Relaxed structures from a DFT study of the reaction Al(CH3)* → Al* + CH3* on Al/Ni-terminated NiAl(110) precovered with 5.3 Al(CH3) per nm²

They can include metastable forms and reference structures, such as a clean host or a free molecule. Learned potentials proposed many of the starting structures, and made any amorphous part.

A slab (Al37C5H15Ni32), relaxed in rev-vdW-DF2 with the first 32 atoms held:
89
Lattice="9.9787 0 0 -3.3262 9.408 0 0 0 25" pbc="T T F"
Ni 0 0 6
Al 2.495 0 6
Ni 4.989 0 6
Al 7.484 0 6
Al -0.832 2.352 6
Ni 1.663 2.352 6
Al 4.158 2.352 6
Ni 6.652 2.352 6
Ni -1.663 4.704 6
Al 0.832 4.704 6
Ni 3.326 4.704 6
Al 5.821 4.704 6
Al -2.495 7.056 6
Ni 0 7.056 6
Al 2.495 7.056 6
Ni 4.989 7.056 6
Al 0.832 1.176 8.037
Ni 3.326 1.176 8.037
Al 5.821 1.176 8.037
Ni 8.316 1.176 8.037
Ni 0 3.528 8.037
Al 2.495 3.528 8.037
Ni 4.989 3.528 8.037
Al 7.484 3.528 8.037
Al -0.832 5.88 8.037
Ni 1.663 5.88 8.037
Al 4.158 5.88 8.037
Ni 6.653 5.88 8.037
Ni -1.663 8.232 8.037
Al 0.832 8.232 8.037
Ni 3.326 8.232 8.037
Al 5.821 8.232 8.037
Al 2.493 0.003 10.044
Al 7.475 0.007 10.019
Al 4.162 2.349 10.036
Ni 1.663 9.398 10.045
Ni 6.646 9.404 10.048
Al -0.808 2.369 10.073
Ni 1.661 2.371 10.085
Ni 6.663 2.367 10.051
Ni -1.646 4.705 10.066
Al 0.843 4.703 10.124
Ni 3.326 4.703 10.065
Al 5.838 4.727 10.066
Ni -0.018 7.042 10.066
Al 2.464 7.036 10.073
Al 7.457 7.035 10.068
Ni 4.972 7.062 10.063
Ni 3.355 1.189 11.964
Ni 8.287 1.161 11.982
Ni 5.004 3.505 11.998
Ni -1.699 8.224 12.003
Ni 3.281 8.296 11.986
Al 0.888 1.108 12.132
Al 7.498 3.531 12.09
Al -0.823 5.861 12.092
Al 4.155 5.889 12.073
Al 0.756 8.273 12.137
Al 5.745 8.276 12.141
Al 5.82 1.199 12.196
Al 2.561 3.514 12.171
Ni 6.629 5.913 12.247
Ni 0.047 3.421 12.255
Ni 1.69 5.943 12.26
Al 9.006 2.14 13.983
Al 5.707 4.551 13.984
Al -2.374 7.194 13.999
Al 2.672 7.247 13.987
Al 0.779 4.734 14.079
C 8.836 1.709 15.895
C 5.528 4.365 15.936
C -2.269 7.446 15.947
C 2.946 7.579 15.906
H 8.335 0.735 16.007
C 0.722 4.792 16.055
H 3.851 8.189 16.054
H 4.888 3.504 16.186
H -1.556 8.247 16.196
H 2.095 8.138 16.327
H -0.157 1.646 16.382
H 8.237 2.455 16.439
H 6.508 4.209 16.413
H 5.084 5.268 16.384
H 0.714 5.826 16.429
H 6.725 7.731 16.352
H -0.164 4.278 16.455
H 1.612 4.291 16.474
H -1.949 6.528 16.463
H 3.058 6.65 16.485
